Computed values

At the HSE06-D3(BJ) on r2SCAN+rVV10 geometries level, one Ar atom on free-standing monolayer h-BN with a 13-atom hole (the three rings about one B) whose 9 rim atoms each carry one H (remark: r2SCAN+rVV10 missed its lab check on the few such cases measured) shows an adsorption energy (in its physisorption well, negative if bound) of -0.132 eV.